Eu2H3Cl (No. 164), (0001) in-plane biaxial strain of +2.4%
functional: PBEsol
magnetic moment: 2.3 Bohr magnetons per atom

Ta3Nb2CN4 (No. 156)
functional: r2SCAN
cell length a: 2.963 Å
lattice constant c: 14.38 Å
ρ: 12.10 g/cc
nearest-neighbor distance averaged over all atoms: 2.220 Å